DFT results

orthorhombic La<sub>3</sub>ZnO<sub>6</sub> (Cmc2<sub>1</sub>) by r2SCAN → states at the Fermi level 0.25 per eV per atom
orthorhombic Mg<sub>3</sub>Al (Imm2) by r2SCAN → states at the Fermi level 0.39 per eV per atom
orthorhombic SrAgGa<sub>2</sub>Sn (Imm2) by r2SCAN → states at the Fermi level 0.23 per eV per atom
Ru2GaSn (Fm-3m) by r2SCAN → states at the Fermi level 0.31 per eV per atom
Nb3Rh4Zn (Pmma) by r2SCAN → states at the Fermi level 0.57 per eV per atom
Sr5Sn3 (I4/mcm) by r2SCAN → states at the Fermi level 0.17 per eV per atom
tetragonal Na<sub>4</sub>LiBi<sub>5</sub> (P4/mmm) by r2SCAN+rVV10 → states at the Fermi level 0.32 per eV per atom
MnPdCu14 (Amm2) by r2SCAN → states at the Fermi level 0.28 per eV per atom
orthorhombic SrCuZn<sub>2</sub>Ga (Imm2) by r2SCAN → states at the Fermi level 0.48 per eV per atom
orthorhombic LaPdAl<sub>2</sub> (Cmcm) by r2SCAN → states at the Fermi level 0.75 per eV per atom
monoclinic Ba<sub>3</sub>Ag<sub>2</sub>Sn<sub>2</sub> (C2/m) by r2SCAN → states at the Fermi level 0.57 per eV per atom
cubic Y<sub>4</sub>IrIn (F-43m) by r2SCAN → states at the Fermi level 0.55 per eV per atom
orthorhombic La<sub>2</sub>Al<sub>3</sub>Ge (Pmm2) by r2SCAN → states at the Fermi level 0.38 per eV per atom
tetragonal Mg<sub>4</sub>Pt<sub>15</sub>Zn (P4/mmm) by r2SCAN → states at the Fermi level 0.93 per eV per atom
orthorhombic Zr<sub>3</sub>RhPt<sub>2</sub>ZnIn<sub>2</sub> (Amm2) by r2SCAN → states at the Fermi level 0.60 per eV per atom
cubic SrCaZnSn (F-43m) by r2SCAN → states at the Fermi level 0.063 per eV per atom